Computed values

formula  case  functional  remark  result
Si(OSiH3)(OH)2–CH3 + H3O⁺(aq) (Si–C acid hydrolysis, low-k OSG cluster model)  3 extra explicit H2O, [etchant] = 1 M, dissociative mechanism  PBE0-D3(BJ)/SMD//B3LYP-D4  this method missed its lab check; probably too high, as the hydronium must stay beside the bond  relative Gibbs energy of the pre-reactive complex (25 °C, separated reactants as zero) 23.3 kJ/mol; Gibbs energy of the first transition state relative to the separated reactants (Si-C breaks and H transfer, 25 °C) 168.3 kJ/mol; free-energy change at 25 °C from the separated reactants to the intermediate with the bond broken and the site left vacant 152.8 kJ/mol; Gibbs free energy of the product complex relative to the separated reactants at 25 °C -43.9 kJ/mol
cleavage of the Ge–H bond in the GeH(SiH3)(OH)–H cluster model of SiGe by HF2⁻ in aqueous solution  3 additional explicit H₂O, etchant at 1 mol L⁻¹, associative reaction path  r2SCAN-D4/SMD//B3LYP-D4  this method missed its lab check  relative Gibbs energy of the pre-reactive complex (25 °C, separated reactants as zero) 15.3 kJ/mol; ΔG(separated reactants → TS1) for Ge-F formation with 2 H transfers at 25 °C 38.7 kJ/mol; ΔG(separated reactants → intermediate adduct) at 25 °C 30.3 kJ/mol; Gibbs energy change from the separated reactants to transition state 2 (Ge–H bond scission accompanied by hydrogen transfer) at 25 °C 97.5 kJ/mol; Gibbs free energy of the product complex relative to the separated reactants at 25 °C -13.0 kJ/mol
aqueous Si-Si bond oxidation reaction SiH(SiH3)2-SiH3 + Cl2 (cluster model of silicon)  +3 explicit H2O, 1 M etchant, 1-step oxidation  r2SCAN-D4/SMD//B3LYP-D4  this method missed its lab check  relative Gibbs energy of the pre-reactive complex (25 °C, separated reactants as zero) 32.4 kJ/mol; Gibbs energy of the transition state relative to the separated reactants (Si-Cl forms, Si-O forms, Si-Si breaks, Cl-Cl breaks and H transfer, 25 °C) 66.3 kJ/mol; Gibbs free energy of the product complex relative to the separated reactants at 25 °C -332.6 kJ/mol
hydrolytic cleavage of the silicon–nitrogen bond of the SiCN model compound Si(OH)3-N(CH3)2 by H3O⁺ in aqueous acid  3 additional explicit H₂O, etchant at 1 mol L⁻¹, associative reaction path  r2SCAN-D4/SMD//B3LYP-D4  this method missed its lab check  relative Gibbs energy of the pre-reactive complex (25 °C, separated reactants as zero) -31.1 kJ/mol; activation free energy from the separated reactants to the first transition state (Si–O bond formation) at 25 °C -15.2 kJ/mol; ΔG(separated reactants → intermediate adduct) at 25 °C -23.0 kJ/mol; ΔG‡ of TS2 (Si–N scission with 4 H transfers, 25 °C) measured from the separated reactants -5.6 kJ/mol; Gibbs free energy of the product complex relative to the separated reactants at 25 °C -100.1 kJ/mol
aqueous cleavage of the Si-O bond of Si(CH3)3-OSi(OH)3 (a cluster model of a silylated oxide or low-k film) by HF2⁻ with NH4⁺  explicit solvation by 3 extra waters, 1 molar etchant in preassociated form, direct channel, not via an adduct  LC-ωPBE-D3(BJ)/SMD//B3LYP-D4  this method missed its lab check  relative Gibbs energy of the pre-reactive complex (25 °C, separated reactants as zero) 16.6 kJ/mol; ΔG‡ relative to separated reactants (Si-F forming, Si-O breaking, H transfer, 25 °C) 81.5 kJ/mol; Gibbs free energy of the product complex relative to the separated reactants at 25 °C 23.7 kJ/mol
Si–N bond cleavage in Si(NH2)3-N(SiH3)2 (a silicon nitride cluster model) by OH⁻ with N(CH3)4⁺ in aqueous solution  3 extra explicit H2O, [preassociated etchant] = 1 M, associative mechanism  ωB97M-V/C-PCM//B3LYP-D4  this method missed its lab check  relative Gibbs energy of the pre-reactive complex (25 °C, separated reactants as zero) 28.9 kJ/mol; activation free energy from the separated reactants to the first transition state (Si–O bond formation) at 25 °C 54.1 kJ/mol; ΔG(separated reactants → intermediate adduct) at 25 °C 31.3 kJ/mol; free-energy change from the separated reactants to the second transition state (Si–N bond scission accompanied by hydrogen transfer) at 25 °C 56.1 kJ/mol; Gibbs free energy of the product complex relative to the separated reactants at 25 °C -28.9 kJ/mol
the aqueous oxidation of the Ge-Si bond of Ge(SiH3)2F-SiH3 (a cluster model of SiGe) by HO2⁻  3 further explicit waters, etchant at 1 mol/L, multistep oxidation  r2SCAN-D4/SMD//B3LYP-D4  this method missed its lab check  relative Gibbs energy of the pre-reactive complex (25 °C, separated reactants as zero) 9.6 kJ/mol; G(INT1) − G(separated reactants) at 25 °C with the bond intact -10.1 kJ/mol; ΔG‡(TS2) with respect to the separated reactants for Ge–Si bond scission at 25 °C -0.2 kJ/mol; free energy of INT2 (bond broken, no replacement group bound) with respect to the isolated reactants at 25 °C -11.7 kJ/mol; Gibbs energy of the third transition state relative to the separated reactants (Ge-O forms and O-O breaks, 25 °C) -6.8 kJ/mol; Gibbs free energy of the product complex relative to the separated reactants at 25 °C -449.5 kJ/mol
Si–Si scission by 2 HF(aq) in Si(SiH3)2(OH)-SiH3 (Si cluster model)  3 extra explicit H2O, [preassociated etchant] = 1 M, associative mechanism  ωB97M-V/SMD//B3LYP-D4  this method missed its lab check  relative Gibbs energy of the pre-reactive complex (25 °C, separated reactants as zero) 34.2 kJ/mol; ΔG(separated reactants → TS1) for Si-F formation with 3 H transfers at 25 °C 70.4 kJ/mol; ΔG of the first intermediate (adduct) vs. separated reactants at 25 °C 64.7 kJ/mol; Gibbs free energy of TS2 (Si–Si bond cleavage) relative to the separated reactants at 25 °C 104.3 kJ/mol; ΔG(separated reactants → Int2) at 25 °C, with the bond cleaved and a new substituent on the central atom 92.9 kJ/mol; Gibbs free energy of the product complex relative to the separated reactants at 25 °C -85.4 kJ/mol
aqueous Si–N hydrolysis of the Si(NH2)(OH)2-NH2 cluster model of SiN_x with water as the attacking species  associative reaction in pure water with 3 more waters included explicitly  DLPNO-CCSD(T)/CBS//B3LYP-D4 plus ωB97M-V/SMD solvation  this method missed its lab check  relative Gibbs energy of the pre-reactive complex (25 °C, separated reactants as zero) 10.5 kJ/mol; activation free energy from the separated reactants to the first transition state (Si–O bond formation) at 25 °C 59.4 kJ/mol; ΔG of the first intermediate (adduct) vs. separated reactants at 25 °C 57.3 kJ/mol; G_rel of the 2nd TS (H transfer, 25 °C, reference: reactants at infinite separation) 65.1 kJ/mol; second-intermediate free energy referenced to the free reactants (adduct, 25 °C) 63.6 kJ/mol; Gibbs energy of the third reaction intermediate (adduct) minus the summed Gibbs energies of the individual reactants at 25 °C -5.3 kJ/mol
the aqueous cleavage of the Ge-H bond of GeH(GeH3)(OH)-H (a cluster model of germanium) by F⁻  3 further explicit waters, etchant at 1 mol/L, associative path  PBE0-D3(BJ)/SMD//B3LYP-D4  this method missed its lab check  relative Gibbs energy of the pre-reactive complex (25 °C, separated reactants as zero) 26.0 kJ/mol; activation free energy from the separated reactants to the first transition state (Ge–F bond formation) at 25 °C 109.7 kJ/mol; ΔG of the first intermediate (adduct) vs. separated reactants at 25 °C 64.8 kJ/mol; ΔG(separated reactants → Int2) at 25 °C, with the bond cleaved and a new substituent on the central atom 137.9 kJ/mol; Gibbs free energy of the product complex relative to the separated reactants at 25 °C 39.2 kJ/mol
the aqueous cleavage of the Si-O bond of SiF3-OSiH3 (a cluster model of SiO2) by water (helped by ethylenediamine)  3 further explicit waters, etchant at 1 mol/L, associative path  ωB97M-V/SMD//B3LYP-D4  this method missed its lab check  relative Gibbs energy of the pre-reactive complex (25 °C, separated reactants as zero) 29.9 kJ/mol; ΔG of the first intermediate (adduct) vs. separated reactants at 25 °C -54.6 kJ/mol; Gibbs free energy of TS2 (Si–O bond formation with H transfer) relative to the separated reactants at 25 °C -16.1 kJ/mol; second-intermediate free energy referenced to the free reactants (adduct, 25 °C) -44.6 kJ/mol; G(TS3, Si-O breaking + H transfer) − G(separated reactants) at 25 °C -15.6 kJ/mol; Gibbs free energy of the product complex relative to the separated reactants at 25 °C -48.6 kJ/mol
aqueous cleavage of the Hf-N bond of Hf(NH2)3-NHHf(NH2)3 (a cluster model of a nitrogen-rich nitride of Hf) by HF  pathway with the entering group first bound to the metal, at 1 M etchant with 3 more explicit waters  LC-ωPBE-D3(BJ)/SMD//B3LYP-D4  this method missed its lab check; includes the metal's uptake of water; the metal may hold too few waters; forms with a further bridge, which can be much lower, were left out  relative Gibbs energy of the pre-reactive complex (25 °C, separated reactants as zero) -391.8 kJ/mol; activation free energy from the separated reactants to the first transition state (Hf–F bond formation) at 25 °C -386.3 kJ/mol; ΔG of the intermediate vs. separated reactants (bond intact, new ligand other than H2O on the metal, 25 °C) -464.1 kJ/mol; ΔG‡(TS2) with respect to the separated reactants for Hf–N bond scission at 25 °C -411.0 kJ/mol; Gibbs free energy of the product complex relative to the separated reactants at 25 °C -419.3 kJ/mol
Si–O bond scission by H3PO4 in water for the SiH(OSiH3)2–OSiH3 cluster model of hydrogen silsesquioxane (HSQ)  3 additional explicit H₂O, etchant at 1 mol L⁻¹, associative reaction path  ωB97M-V/C-PCM//B3LYP-D4  this method missed its lab check  relative Gibbs energy of the pre-reactive complex (25 °C, separated reactants as zero) 33.5 kJ/mol; activation free energy from the separated reactants to the first transition state (Si–O bond formation) at 25 °C 80.1 kJ/mol; ΔG(separated reactants → intermediate adduct) at 25 °C 75.6 kJ/mol; Gibbs free energy of the product complex relative to the separated reactants at 25 °C 30.3 kJ/mol
aqueous reaction in which H2O2 combined with HCl oxidizes the silicon–silicon bond of Si(SiH3)(OH)2-SiH3 (a molecular model of silicon)  +3 explicit H2O, [preassociated etchant] = 1 M, stepwise oxidation  ωB97M-V/SMD//B3LYP-D4  this method missed its lab check  relative Gibbs energy of the pre-reactive complex (25 °C, separated reactants as zero) 11.8 kJ/mol; ΔG(separated reactants → intermediate adduct) at 25 °C 54.4 kJ/mol; Gibbs free energy of TS2 (Si–O formation, Si–Si and O–O cleavage, H transfer) relative to the separated reactants at 25 °C 89.1 kJ/mol; Gibbs free energy of the product complex relative to the separated reactants at 25 °C -541.8 kJ/mol
aqueous cleavage of the Si-Sb bond of SiH2(OH)-SbH2 (a cluster model of antimony-doped silicon) by F⁻  3 additional explicit H₂O, etchant at 1 mol L⁻¹, associative reaction path  ωB97M-V/SMD//B3LYP-D4  this method missed its lab check  relative Gibbs energy of the pre-reactive complex (25 °C, separated reactants as zero) 21.5 kJ/mol; activation free energy from the separated reactants to the first transition state (Si–F bond formation) at 25 °C 41.6 kJ/mol; ΔG of the first intermediate (adduct) vs. separated reactants at 25 °C 15.0 kJ/mol; ΔG‡(TS2) with respect to the separated reactants for Si–Sb bond scission at 25 °C 25.2 kJ/mol; ΔG(separated reactants → Int2) at 25 °C, with the bond cleaved and a new substituent on the central atom 4.4 kJ/mol; TS3 free energy referenced to the free reactants (H transfer, 25 °C) 23.0 kJ/mol
hydrolytic cleavage of the germanium–silicon bond of the SiGe model compound GeH(SiH3)2-SiH3 by H2O in an aqueous medium  direct pathway with no adduct intermediate, in pure water, 3 extra water molecules treated explicitly  PBE0-D3(BJ)/SMD//B3LYP-D4  this method missed its lab check  relative Gibbs energy of the pre-reactive complex (25 °C, separated reactants as zero) 21.1 kJ/mol; free-energy barrier from the separated reactants at 25 °C for forming Ge–O and breaking Ge–Si with 4 H transfers 192.9 kJ/mol; Gibbs free energy of the product complex relative to the separated reactants at 25 °C 45.8 kJ/mol